Computed values

According to HSE06 on r2SCAN geometries, an O atom (bonded to 2 In, 1 Ga and 1 Zn at 1.93 to 2.27 Å) in InGaZnO4 quenched into the amorphous state at 3 K ps⁻¹ (quenched, defect-free, sample ID 5) (remark: such values missed their lab check; a learned potential made the glass) has a ¹⁷O QCC (C_Q) of -2.20 MHz.